Within LDA on rescaled PBEsol geometries, a kink in the step along [011] on the (100) surface of Ni (Fm-3m) (unreconstructed, from the vicinal (11 -2 1) surface with kinks 7.3 Å apart and terraces 9.0 Å wide) (remark: the same calculation in r2SCAN+rVV10 missed its lab check) is found to have a kink creation energy of 201 meV, an estimated mean kink–kink distance for noninteracting thermal kinks at T = 25 °C of 310 nm, an estimated mean kink–kink distance for noninteracting thermal kinks at T = 200 °C of 17 nm and an estimated mean kink–kink distance for noninteracting thermal kinks at T = 400 °C of 4.2 nm.

A kink in the step along [001] on the (110) surface of W (Im-3m) (unreconstructed, from the vicinal (10 5 -1) surface with kinks 7.9 Å apart and terraces 6.7 Å wide) was studied in RPBE on rescaled PBEsol geometries (remark: the same calculation in r2SCAN+rVV10 missed its lab check; negative in at least one functional, perhaps from numerical error or the kinks' interaction), where its kink creation energy equals -66 meV.